Calculated properties

amorphous phase of In-Ga-Zn-O with 2:3:1 cation stoichiometry, O atom (bonded to 1 In and 2 Ga; to 1 In and 3 Ga without the defect; 3.65 Å from the defect) at interstitial H (charge -1; as a hydroxyl; nearest metals Ga at 2.3 Å, Zn at 2.5 Å, In at 2.6 Å, Ga at 3.1 Å and In at 3.1 Å) | LAK on r²SCAN geometries (remark: such values missed their lab check; a learned potential made the glass; metals trap two of the electrons, and in HSE06 such forms are almost never as stable as charge +1; includes a lasting rearrangement of the glass) | ¹⁷O QCC (C_Q): 5.52 MHz
indium gallium oxide (amorphous, 2 In per 1 Ga), O atom (bonded to 2 In and 2 Ga; 3.94 Å from the defect) at interstitial H (charge +1; as a hydroxyl; nearest metals In at 2.3 Å, Ga at 2.4 Å, Ga at 2.7 Å, In at 3.0 Å and In at 3.2 Å) | HSE06 on r²SCAN geometries (remark: such values missed their lab check; a learned potential made the glass) | ¹⁷O QCC (C_Q): 4.63 MHz
gallium zinc oxide (amorphous, 1 Ga per 1 Zn), O atom (bonded to 2 Ga and 1 Zn at 1.83 to 1.95 Å) (the higher in coupling of 2 such), pristine, quenched model 3 | r²SCAN with semicore states (remark: such values missed their lab check; a learned potential made the glass) | ¹⁷O QCC (C_Q): 5.12 MHz
amorphous phase of In-Ga-Zn-O with 3:2:1 cation stoichiometry, O atom (bonded to 1 Ga and 2 Zn; 3.01 Å from the defect) at interstitial H (charge -1; as H on metal; nearest metals Zn at 1.6 Å, In at 1.9 Å, In at 2.8 Å, Ga at 3.1 Å and In at 3.4 Å) | r2SCAN (remark: such values missed their lab check; a learned potential made the glass; usually not the lowest form at this charge; includes a lasting rearrangement of the glass) | ¹⁷O QCC (C_Q): 4.16 MHz | asymmetry parameter of the nuclear quadrupole interaction: 0.47
amorphous phase of In-Ga-Zn-O with 1:4:1 cation stoichiometry, O atom (bonded to 2 In, 1 Ga and 1 Zn at 1.92 to 2.27 Å), pristine, quenched model 7 | r²SCAN with semicore states (remark: such values missed their lab check; a learned potential made the glass) | ¹⁷O QCC (C_Q): -3.60 MHz
amorphous Ga-Zn oxide (Ga:Zn = 2:1), O atom (bonded to 2 Ga and 1 Zn; 3.20 Å from the defect) (the higher in coupling of 2 such) at an O vacancy (charge +2; the missing O was bonded to 3 Ga; nearest metals Ga at 1.9 Å, Ga at 1.9 Å, Ga at 2.1 Å, Ga at 3.2 Å and Zn at 3.5 Å) | HSE06 on r²SCAN geometries (remark: such values missed their lab check; a learned potential made the glass; includes a lasting rearrangement of the glass) | ¹⁷O QCC (C_Q): 5.52 MHz